Simulation summary

wurtzite gallium mononitride [P63mc, No. 186], P_N–Ca_Ga, charge 0, spin 1/2, about C3v symmetry, nucleus: Ga with 4 N at 1.94 to 1.95 Å, 4.48 Å from the atom with the most spin, mean of 6 alike by PBEsol on HSE06 geometries (remark: the isotropic part lacks core polarization) => isotropic hf interaction constant a of ⁶⁹Ga -6.46 MHz, dipolar hyperfine coupling T(⁶⁹Ga) (A∥ = A_iso + 2T) 1.31 MHz